DFT results

Task: estimate the r2SCAN result for MnFe$_{2}$IrB$_{2}$ (manganese iron iridium boride) (I4$_{1}$md).
Answer: bulk modulus 194 GPa

Q: What does PBEsol give for SrMg2Fe2Cu2P4 (I4mm)?
A: The bulk modulus is 97 GPa.